crystal  space group  functional  result
CaZrSb₂  R3m, rhombohedral  r2SCAN+rVV10  450 nm reflectance 40 %; 550 nm reflectance 34 %; 633 nm reflectance 32 %; 650 nm reflectance 32 %
In₃HfI₇  Cm, monoclinic  r2SCAN+rVV10  average QTAIM charge of In 0.66 e; average QTAIM charge of Hf 2.06 e; average QTAIM charge of I -0.57 e